## AgMnZrS4 (space group Imma)
r²SCAN results
hole mass (along c): 0.57 m_e
hole mass (along a): 0.87 m_e
hole mass (along b): 1.6 m_e

## FrEuW2O8 (space group C2/c)
r2SCAN+U results
effective density of valence states at 300 K: 4.4e+19 per cm³
distance to the next valence band of its spin: 0.09 eV
distance to the valence top of the other spin: 0.14 eV

## SrAg2Zn9 (space group R-3m)
r²SCAN results
permittivity at 633 nm (ε1): -7.1
permittivity at 633 nm (ε2): 30

## CaNpZrO6 (space group P-31c)
r²SCAN results
nearest neighbours (Np–O): 2.06 Å
nearest neighbours (Zr–O): 2.11 Å
nearest neighbours (Ca–O): 2.42 Å

## chi-phase Mo5Re24
r²SCAN results
states at Fermi level with spin-orbit coupling: 0.81 per eV per atom

## Y5Ag2Sb (space group I4/mcm)
r²SCAN results
wavelength (dip in reflectance): 400 nm
reflectance (dip in reflectance): 31 %

## RbBiMo2O8 (space group P21/c)
r²SCAN results
quadrupole coupling size (Bi): 90.2 MHz
highest NQR line (Bi): 13.8 MHz

## Sr2Bi2O2Se3 (space group C2/m)
HSE06 results
calculated least direct gap: 1.75 eV
calculated band gap with spin-orbit coupling: 1.22 eV
calculated least direct gap with spin-orbit coupling: 1.25 eV

## BiSn5Se6 (space group C2/m)
r2SCAN+rVV10 results
states at the Fermi level: 0.26 per eV per atom

## KAl(CO3)(OH)2 (space group Cmcm)
r²SCAN results
field gradient Vzz (C): 2.79 ×10²¹ V/m²
field gradient's asymmetry (C): 0.35

## BaSr5Au3 (space group P2/m)
r²SCAN results
nearest neighbours (Sr–Au): 3.12 Å
nearest neighbours (Ba–Au): 3.25 Å

## LaRhIn4 (space group Cmcm)
r²SCAN results
bulk modulus: 76 GPa

## Rh3InSnS2 (space group R-3m)
r²SCAN results
field gradient Vzz (Rh): 2.98 ×10²¹ V/m²
field gradient's asymmetry (Rh): 0.42
field gradient Vzz (In): -27.8 ×10²¹ V/m²
field gradient's asymmetry (In): 0.00
quadrupole coupling size (In): 519 MHz
highest NQR line (In): 86.6 MHz

## VMn2Si6 (space group C222)
r²SCAN results
quadrupole coupling size (Mn): 12.5 MHz
highest NQR line (Mn): 3.60 MHz

## BaCaEuSb2 (space group Cmc2_1)
r2SCAN+U results
mean spins with what they induce (Eu): 6.95 μB

## Sc2RhSn (space group P4/mmm), tin-119 Mössbauer spectra
r²SCAN results
isomer shift against CaSnO3 or SnO2 (Sn): 1.98 mm/s
quadrupole splitting (Sn): 1.31 mm/s
field gradient Vzz (Sn): -15.8 ×10²¹ V/m²
field gradient's asymmetry (Sn): 0.00

## Ca5Al2Sn5 (space group C2/m)
r²SCAN results
mean Bader basin volume (Ca): 15.5 Å³
mean Bader basin volume (Al): 18.4 Å³
mean Bader basin volume (Sn): 42.7 Å³

## double perovskite Sr2DyRuO6
HSE06 results
remark: 4f levels left out
calculated band gap: 2.38 eV

## Y4Cu3In (space group R-3m)
r²SCAN results
wavelength (dip in reflectance): 490 nm
reflectance (dip in reflectance): 38 %

## Ba3Ag4Al4 (space group I-43m)
r²SCAN results
absorption of a small sphere in water (400 to 700 nm): 20 μm²/μm³
absorption of a small sphere in water (700 to 1350 nm): 6.1 μm²/μm³

## GaSnAsO6 (space group P-31c)
r²SCAN results
electrons per atom (filled shells, O 2p): 5.0
band centre from the valence band top (filled shells, O 2p): -2.67 eV

## Ce3CBi (space group Pm-3m)
r²SCAN results
mean Bader charge (Ce): 1.25 e
mean Bader charge (C): -1.96 e
mean Bader charge (Bi): -1.78 e

## YAuOTe (space group P4/nmm)
r2SCAN shifted to the HSE06 gap results
refractive index at 589 nm (across c): 2.95
refractive index at 589 nm (along c): 3.71

## SrCa5Zn6 (space group Cmmm)
r²SCAN results
formation energy: -0.21 eV/atom